one V atom on free-standing pristine monolayer 1T-PtSe2 by RPBE on r2SCAN+rVV10 geometries (remark: the same calculation in r2SCAN+rVV10 missed its lab check) -> E<sub>ads</sub> at the most favorable site, referenced to the isolated atom, positive for binding 3.97 eV, relative energy of the permeation transition state (reference: isolated atom) -2.19 eV
bare Pt(111), one impact of a neutral 6.8 eV Xe atom, incident at 45° from the normal, on a line that passes 0.94 Å from Pt at the top and 1.90 Å from Pt at the top, slab at 0 K by r2SCAN molecular dynamics (remark: not checked against measurements; one trajectory, not a mean) -> kinetic energy of the scattered Xe 4.12 eV, E<sub>f</sub>/E<sub>i</sub> of the scattered Xe 60.6 %, angle of emergence of the backscattered Xe from the normal 57 deg, total scattering angle of reflected Xe with respect to the incident beam direction 78 deg
ordered Hf<sub>0.5</sub>Zr<sub>0.5</sub>O<sub>2</sub> (P-1), tungsten at an interstitial site (W<sub>i</sub>), chemically ordered alloy by G0W0 from r2SCAN + r2SCAN relaxation energies (remark: a lower state may be missing; spin-orbit coupling matters here, and is left out; less sure for a partly filled d or f shell; the host's gap may be too narrow; not converged with the cell's size; not checked against measurements) -> (+2/+3) defect level above the top of the valence band 3.12 eV, (+1/+2) defect level above the top of the valence band 3.94 eV, (0/+1) defect level above the top of the valence band 4.19 eV
CoCp(CO) adsorbed on Co/Si-terminated CoSi(100) by r2SCAN+rVV10//rev-vdW-DF2 (remark: the same calculation in rev-vdW-DF2 missed its lab check; some starts fell apart, so it may be short-lived; the slab's lower magnetic state isn't used) -> E<sub>form</sub> using solid Co and CH<sub>4</sub>, H<sub>2</sub>O and H<sub>2</sub> gases as references 6.50 eV
reaction MoCpN(CO)2* → MoCp(CO)2* + N* on Mo(110) by RPBE//rev-vdW-DF2 (remark: this method puts whole depositions too far uphill) -> reaction energy with each species adsorbed separately 0.21 eV
antiparallel bilayer of GaSe-type AlS on H-MoTe2 with its upper layer shifted 7/12 of the cell's long diagonal from AbA AccA stacking, sites lettered from the bottom, anions in capitals, strained to a common lattice, AbA BaaB is at 1/3 by r2SCAN+rVV10 (remark: not checked against measurements) -> energy relative to AbA BaaB stacking 17.73 meV per unit cell, interlayer gap Δz between the interfacial atomic planes 3.558 Å, electrostatic potential difference (vacuum above minus vacuum below) 88.5 mV
2×1-reconstructed Si(001) with rebonded SB steps, otherwise H-terminated, reaction B(CH3)3(g) → B(CH3)2* + CH3* (dissociative adsorption) at two neighbouring rebonded atoms at a step's foot (bare Si and bare Si), 4.73 nm² slab cell by transition-state theory on RPBE//r2SCAN+rVV10 (remark: r2SCAN+rVV10 missed its lab check on barriers) -> log rate (base 10, s⁻¹ per free site) with the gas at 1 Torr as the initial state, at 400 °C -2.5, log rate (base 10, s⁻¹ per free site) with the gas at 1 Torr as the initial state, at 600 °C -1.9, log rate (base 10, s⁻¹ per free site) with the gas at 1 Torr as the initial state, at 800 °C -1.4, log rate (base 10, s⁻¹ per free site) with the gas at 1 Torr as the initial state, at 1000 °C -1.1
electron-induced loss of a singly charged oxygen cation from gas-phase RhO(OH) leaving neutral Rh(OH) and 2 free electrons by CCSD(T)//ωB97X-D3(BJ) (remark: not checked against measurements; some of this molecule's thresholds have a large triples correction) -> thermochemical threshold at 0 K 17.84 eV
sinoite (N<sub>2</sub>OSi<sub>2</sub>), copper at the silicon position (CuSi), charge 0, spin 3/2, about C1 symmetry, nucleus: Cu with 1 O at 1.81 Å and 3 N at 1.87 to 1.89 Å, part of the defect and with the most spin by HSE06 hybrid DFT -> spin density integrated over the atom's Voronoi cell 0.940 electrons, site-projected net spin of s character (PAW sphere) -0.005 electrons, p-projected spin magnetization within the atom's PAW sphere 0.015 electrons, d-orbital spin population in the atom's PAW sphere 0.919 electrons
SiTa<sub>2</sub> (I4/mcm) by r2SCAN meta-GGA (remark: not checked against measurements) -> closed electron pocket share of the Fermi surface area 59 %, open-sheet share of the Fermi surface area 33 %, S<sub>h</sub>,closed/S<sub>FS</sub> (area ratio, closed hole pockets to total Fermi surface) 7 %
amorphous 3:1:2 indium-gallium-zinc oxide, O atom (bonded to 3 In and 1 Ga; 3.32 Å from the defect) at interstitial H (charge +1; as a hydroxyl; nearest metals In at 2.6 Å, In at 2.6 Å, In at 2.7 Å, Ga at 2.8 Å and Ga at 2.9 Å) by r2SCAN meta-GGA (remark: not checked against measurements; a learned potential made the glass; without the cell's charged background, about 0.2 eV higher per unit of positive charge; with the core hole its sign may differ) -> O 1s binding energy shift in the initial-state approximation, relative to the O mean in the pristine film 0.36 eV, initial-state oxygen 1s core-electron binding energy minus that of the same atom without the defect -0.15 eV
decomposition of adsorbed NH to adsorbed atomic H and N on silicon-terminated IrSi(011) (b < a < c axis convention) by RPBE//rev-vdW-DF2 (remark: not checked against measurements) -> reaction energy with each species adsorbed separately 0.77 eV
e + CrH<sub>2</sub> → H + CrH+ + 2e (dissociative ionization, gas phase) by r2SCAN-D4//ωB97X-D3(BJ) (remark: not checked against measurements) -> thermochemical threshold at 0 K 9.99 eV
gas-phase reaction Al(NEt2)3 → Al(NEt2)2 + NEt2 by CCSD(T)//PBE0-D3(BJ) (remark: not checked against measurements) -> enthalpy of bond dissociation at 298 K 386.0 kJ/mol
(CH<sub>3</sub>)<sub>3</sub>CNH<sub>2</sub> adsorbate on Rh(111) by detailed balance with unit sticking on r2SCAN+rVV10//rev-vdW-DF2 (remark: the same calculation in rev-vdW-DF2 missed its lab check on binding energies; the slab's lower magnetic state isn't used) -> desorption rate constant at 200 °C, log10(k/s⁻¹) 0.0, desorption rate constant at 300 °C, log10(k/s⁻¹) 3.0, desorption rate constant at 400 °C, log10(k/s⁻¹) 5.0
amorphous Si3N4 with 4.3 NH2 and 4.3 NH per nm², reaction [C2H3O2]* + TiCl4 → Cl* + [C2H3O2]TiCl3 at a full inhibitor layer of acetic acid (bound by AcOH + NH2* → C2H3O2* + NH3; 4.3 per nm²), 1.16 nm² cell, gas at 10 Pa by transition-state theory on rev-vdW-DF2//r2SCAN+rVV10 (remark: not checked against measurements; its edge-sharing tetrahedra may be unusually reactive; one patch of a glass that a learned potential made; the slab has a lower form; with estimated vibrations) -> lg(r<sub>net</sub> / s⁻¹) per site, competing pathways excluded, T = 150 °C -8.6, lg(r<sub>net</sub> / s⁻¹) per site, competing pathways excluded, T = 250 °C -7.1, lg(r<sub>net</sub> / s⁻¹) per site, competing pathways excluded, T = 350 °C -6.0
one H2 molecule on free-standing monolayer 1H-WSe2 with two Se vacancies, one in each face and as close as they can be, dissociated and chemisorbed by r2SCAN+rVV10 (remark: one such state, which may not be the lowest) -> centre-of-mass distance to the sheet's mid-plane 0.00 Å, lateral COM distance from the defect centre 0.03 Å, Bader charge of the molecule's atoms together -0.82 e, nearest H–W distance (H in the molecule, W in the sheet) 1.98 Å, H-H distance between the molecule's formerly bonded atoms 1.993 Å, displacement of the most displaced sheet atom 0.21 Å
Al-terminated θ-CuAl2(110) / 4 atomic planes of W2N (fcc metal with ordered N in half of its octahedral holes)(001) / Al-terminated θ-CuAl2(110) junction, bottom-to-top order, 5:6:5 commensurate interface supercell (surface cells per layer), max. strain 3.7%, layer-to-layer twist of close-packed rows 16°, then 16° by r2SCAN meta-GGA (remark: an idealized interface; a lower structure may exist) -> interlayer separation d (W<sub>2</sub>N/upper CuAl<sub>2</sub>) 1.88 Å, minimum N–Al separation across the W<sub>2</sub>N/upper CuAl<sub>2</sub> interface 2.06 Å, minimum N–Cu separation across the W<sub>2</sub>N/upper CuAl<sub>2</sub> interface 2.93 Å, minimum W–Al separation across the W<sub>2</sub>N/upper CuAl<sub>2</sub> interface 2.56 Å, minimum W–Cu separation across the W<sub>2</sub>N/upper CuAl<sub>2</sub> interface 2.54 Å
IrTe<sub>2</sub> (C2/m), crystal structure from r²SCAN, cell edges b, c, a in order of increasing length by HSE06 + Boltzmann transport with a constant relaxation time (remark: the same calculation in r2SCAN missed its lab check on Hall coefficients for a constant mean free path; so anisotropic that a polycrystal's value can lie far from the mean) -> ordinary R<sub>H</sub> at 295 K (low-field limit, directional average, negative if electron-like) 1.31 ×10⁻¹⁰ m³/C
the reaction tmm* → CH2C(CH)CH2* + H* on Si-terminated tetragonal WSi2(112), tmm: trimethylenemethane by harmonic transition-state theory on r2SCAN+rVV10//rev-vdW-DF2 (remark: the same calculation in rev-vdW-DF2 missed its lab check on barriers) -> 200 °C forward rate constant, log10(k/s⁻¹) 0.7, 300 °C forward rate constant, log10(k/s⁻¹) 2.8, 400 °C forward rate constant, log10(k/s⁻¹) 4.3, log10 of the reverse rate coefficient in s⁻¹ per surface site at 300 °C, for unit coverages of the reacting species 2.7
ionizing electron–FeO(OH) collision producing FeO + OH⁺ + 2e in the gas phase by PBE0-D3(BJ)//ωB97X-D3(BJ) (remark: not checked against measurements; a ground state's spin is unsure) -> thermochemical threshold at 0 K 16.71 eV
amorphous 1:4:1 indium-gallium-zinc oxide, O atom (bonded to 1 In and 2 Ga; 2.66 Å from the defect) at interstitial H (charge -1; as H on metal; nearest metals Ga at 1.6 Å, Ga at 1.7 Å, Ga at 2.9 Å, Ga at 3.1 Å and Ga at 3.2 Å) by r2SCAN meta-GGA (remark: such values missed their lab check; a learned potential made the glass; usually not the lowest form at this charge) -> C_Q(¹⁷O) 5.24 MHz, asymmetry parameter of the nuclear quadrupole interaction 0.27
the gas-phase abstraction SiHF3 + H → SiF3 + H2 by transition-state theory with Eckart tunneling on ωB97M-V//ωB97X-D3(BJ) -> log10 of the per-collision reaction probability at 100 °C in the high-pressure limit -5.8, log10 of the per-collision reaction probability at 200 °C in the high-pressure limit -5.0, log10 of the per-collision reaction probability at 300 °C in the high-pressure limit -4.5, log10 of the per-collision reaction probability at 400 °C in the high-pressure limit -4.1
α-cristobalite SiO<sub>2</sub>(101) slab with single (Q3) silanols at a coverage of 4.9 nm⁻², Br atom (bonded to Ti; one of 4 alike) of intact adsorbed TiBr4, adsorption density 0.61 nm⁻² by r2SCAN ΔSCF on r2SCAN+rVV10 geometries (remark: its lab check passed, but had no case like this) -> E<sub>B</sub>(Br 3d5/2) (adsorbate-free surface E<sub>vac</sub> = 0, calibrated to one experimental line) 74.92 eV